DFT results

At the r²SCAN+rVV10 level, the ligand transfer F* + AlCl(CH3)2 → Cl* + AlF(CH3)2, which hands Cl to a top Al atom (originally bonded to 5 F) on a-AlF3 (1.39 nm² surface cell) (remark: one site of one small amorphous model) shows a Cl-Al separation at the saddle point (bond formed in the reaction) of 2.20 Å, an Al-F separation at the saddle point (bond formed in the reaction) of 1.79 Å, a r(Al-Cl) at the TS, bond broken of 2.79 Å, a r(F-Al) at the TS, bond broken of 1.88 Å and an ω_imag at the TS, lower bound on its absolute value of 117 cm^-1.